DFT results

rhombohedral ordered SnS₁.₇₅Se₀.₂₅ in R3m, +1.2% axial strain in the [112̄0] direction by PBEsol => strain energy 0.629 meV atom⁻¹, uniaxial stress (tension positive) 0.752 GPa
rhombohedral ordered Sn₀.₅Ge₀.₅ in R3m, (0001) in-plane biaxial strain of +1.6% by MACE-MPA-0 (machine-learned potential) => strain energy 3.291 meV atom⁻¹, mean in-plane stress (negative in compression) 1.087 GPa
Ti4NbN5 in I4/m, -3% biaxial strain in the (001) plane by PET-OMat-S (machine-learned potential) => strain energy 38.06 meV atom⁻¹, mean in-plane stress (negative in compression) -22.38 GPa
HfTiO4 in P21, +2% uniaxial strain along [001] by PET-OMat-S (machine-learned potential) => strain energy 3.412 meV atom⁻¹, uniaxial stress (tension positive) 5.037 GPa
WSeTe in P-3m1, +2% biaxial strain in the (0001) plane by r2SCAN+D3(BJ) => strain energy 10.59 meV atom⁻¹, mean in-plane stress (negative in compression) 3.646 GPa
SnSiO4 in Cmmm, -0.5% biaxial strain in the (001) plane by rigid-ion Morse (force field) => strain energy 0.782 meV atom⁻¹, mean in-plane stress (negative in compression) -2.495 GPa
tetragonal Ag₂MgSiS₄ in I4̄, (001) in-plane biaxial strain of +3% by PBEsol => strain energy 6.275 meV atom⁻¹, mean in-plane stress (negative in compression) 1.547 GPa
tetragonal SnZrBa₂O₆ in P4/mmm, (110) in-plane biaxial strain of +2.4% by PBEsol => strain energy 15.35 meV atom⁻¹, mean in-plane stress (negative in compression) 7.090 GPa
tetragonal Al₂YInN₄ in P4̄2m, under biaxial strain of +1.5% in the (110) plane, other dimensions fixed by PET-OMAD-S (machine-learned potential) => strain energy 6.494 meV atom⁻¹, mean in-plane stress (negative in compression) 5.073 GPa
stannite CZTSe, -2% axial strain in the [001] direction by PBEsol => strain energy 1.194 meV atom⁻¹, uniaxial stress (tension positive) -0.806 GPa
trigonal Zn₆Cd₂S₇Se in P3m1, (0001) in-plane biaxial strain of +1.6% by PBEsol => strain energy 3.605 meV atom⁻¹
orthorhombic Al₂InN₃ in Cmc2₁, -0.75% axial strain in the [001] direction by PET-OMat-S (machine-learned potential) => strain energy 0.489 meV atom⁻¹, uniaxial stress (tension positive) -1.690 GPa
orthorhombic ordered NbAs₀.₅P₀.₅ in Imm2, under biaxial strain of +2% in the (001) plane, other dimensions fixed by AM05 => strain energy 18.27 meV atom⁻¹, mean in-plane stress (negative in compression) 8.720 GPa
willemite-II silicon nitride, (110) in-plane biaxial strain of -4.5% by GFN1-xTB (tight binding) => strain energy 56.97 meV atom⁻¹, mean in-plane stress (negative in compression) -20.26 GPa
1T-SnSe2 in P-3m1, +0.5% uniaxial strain along [1-100] by r2SCAN+rVV10 => strain energy 0.175 meV atom⁻¹, uniaxial stress (tension positive) 0.490 GPa
cubic NaKGeF₆ in F4̄3m, (001) in-plane biaxial strain of -1.5% by PET-MAD-S 1.6+D3(BJ) (machine-learned potential) => strain energy 2.136 meV atom⁻¹, mean in-plane stress (negative in compression) -1.682 GPa